DFT results

Crystal  System  Functional  Remark  Smallest r(F–Al) to a substrate atom [Å]  Longest adsorbate–surface F–Al bond [Å]  Height above the topmost non-hydrogen atom of the adsorbate-free surface [Å]
bare Al(111) surface  F atom (bonded to 2 Al of the surface) of reacted NF3 (split into N (on Al) and 3 × F (on Al)), 0.91 nm⁻² coverage  r2SCAN+rVV10  other products may be lower  1.83  1.85  1.9